Simulation summary

1. VCsOBr$_2$Cl$_2$ in #5: r2SCAN+D3(BJ)-ATM (remark: doubtful: it includes the strain energy of another functional's geometry) mixing energy relative to CsVOCl$_4$ and CsVOBr$_4$ in the C2 structure 0.367 meV atom⁻¹